Ru(acac)3* -> Ru(CH$_{3}$C(O)CHC(CH$_{2}$)O)(acac)2* + H* on Ru(10-15), Si precoverage 5.9 per nm² (1.69 nm² cell, acac: acetylacetonate) was studied in harmonic transition-state theory on RPBE//rev-vdW-DF2 (remark: may be too fast, as any rise to the separated fragments isn't counted), where its log10 of the reaction probability per gas-surface collision at 300 °C equals -24.0.